Within r2SCAN+rVV10 with HSE06 band edges, Pa-3 PdAs2(111) on P-421m AgYTe2(101) (remark: this method failed a lab check: a barrier's change between two metals on one substrate) is found to have an electron barrier of 0.81 eV and a hole barrier of 0.63 eV.
R-3m B6As(10-11) on F-43m BP(110) was studied in r2SCAN+rVV10, where its work of separation equals 3.57 J/m², its shortest distance across equals 1.80 Å and its interface dipole equals 0.12 eV.
Within r2SCAN with HSE06 band edges, Ru3Mn on amorphous HfO2 (remark: a learned potential made the glass; doubtful) is found to have a hole barrier of 3.616 eV.
Within r2SCAN, the AlN (10-10)/Ti2AlC interface is found to have an interface energy of 0.71 J/m².
Within r2SCAN+rVV10, R-3 ZnPdF6(11-20) on C2/c Y2GeO5(110) is found to have a work of separation of 1.40 J/m², a shortest distance across of 1.90 Å and an interface dipole of 1.41 eV.
BaMg2Sb2 (0001) on BeS (110) was studied in r2SCAN+rVV10, where its work of separation equals 0.33 J/m², its shortest distance across equals 2.59 Å and its interface dipole equals 0.08 eV.
Ti2InN (0001) on hexagonal MoTe2 (0001) was studied in r2SCAN+rVV10, where its shortest distance across equals 2.76 Å and its interface dipole equals 0.52 eV.
Within r2SCAN+rVV10 with HSE06 band edges, zircon-type YVO4 (100) covered by Ti (0001) is found to have an electron barrier of 0.17 eV.
Within r2SCAN+rVV10, MoSSe on WS2 is found to have a binding energy of 17.79 meV/Å², a spacing of 3.516 Å and an interface dipole of -0.029 eV.
CoSn (10-10) on AgAlO2 (11-20) was studied in r2SCAN+rVV10 (remark: this method failed a lab check: work of separation), where its work of separation equals 1.35 J/m².
1L-Bi2Se3 contacted by Co (10-10) was studied in r2SCAN+rVV10 (remark: the sheet didn't stay whole), where its unrelaxed work of separation equals 2.878 J/m², its spacing equals 1.989 Å, its work function of the contact equals 4.817 eV and its change of vacuum level on adding the sheet equals 0.141 eV.
Within r2SCAN+rVV10, I4/mmm SrO2(001) on Pbcn CaNb2O6(010) is found to have a work of separation of 0.97 J/m², a shortest distance across of 2.17 Å and an interface dipole of -1.38 eV.
Within r2SCAN, Ga on Ga2AsP(001) is found to have an interface energy of 0.70 J/m².
P3121 Te(10-10) on P21/c Pb2O3(10-1) was studied in r2SCAN+rVV10, where its work of separation equals 0.86 J/m², its shortest distance across equals 1.85 Å and its interface dipole equals -0.23 eV.
Within r2SCAN with HSE06's opening, an a-SiO2/mostly crystalline HfO2 interface with a 75/25 Ba/Ga mixed-oxide layer (remark: a learned potential made the glass) is found to have a calculated slab gap of 4.658 eV.
Within r2SCAN, amorphous Mg0.9Sr0.1O0.73N0.18 on GaN (remark: a learned potential made the glass) is found to have an insulator density of 3.040 g/cm³ and an insulator's optical permittivity of 3.431.
Within r2SCAN with HSE06's opening, an a-SiO2/mostly crystalline HfO2 interface with a 50/50 Sr/Zr mixed-oxide layer at 10.9×10¹⁴ cations per cm² (remark: a learned potential made the glass; this method failed its lab check) is found to have a calculated slab gap of 4.915 eV.
monolayer WS2 on ZrN(100) was studied in r2SCAN+rVV10, where its unrelaxed work of separation equals 1.029 J/m², its spacing equals 2.896 Å, its work function of the contact equals 2.195 eV and its change of vacuum level on adding the sheet equals 1.895 eV.
Within r2SCAN+rVV10 with dielectric-dependent hybrid r2SCAN band edges, an AgAlTe2 (103)/CuInTe2 (103) junction, lattice match 2 (remark: not checked against measurements) is found to have a valence offset (film less substrate) of -0.64 eV and a conduction offset (film less substrate) of 0.87 eV.
Within r2SCAN+rVV10, SnS2 (0001) on SrO (100) is found to have a work of separation of 0.40 J/m², a shortest distance across of 3.24 Å and an interface dipole of 1.15 eV.
Mg2Si (111) on SnSb2Te4 (0001) was studied in r2SCAN+rVV10, where its work of separation equals 0.58 J/m², its shortest distance across equals 2.92 Å and its interface dipole equals -1.21 eV.
Within HSE06 + spin-orbit coupling, the interface of AlP0.625As0.375 with AlP0.0625As0.9375, pseudomorphic on GaAs0.375P0.625(001) is found to have an electron barrier from the first layer into the second of 0.077 eV, a hole barrier from the first layer into the second of -0.347 eV, a calculated first layer's gap of 2.043 eV and a calculated second layer's gap of 1.773 eV.
amorphous Ba0.7La0.3O1.15 on GaN was studied in dielectric-dependent PBE0 (remark: a learned potential made the glass), where its calculated insulator gap equals 4.186 eV.
Within r2SCAN+rVV10 with HSE06 band edges, a SrMg2As2 (0001)/cubic ZnS (110) junction is found to have a valence offset (film less substrate) of 1.26 eV and a conduction offset (film less substrate) of -0.28 eV.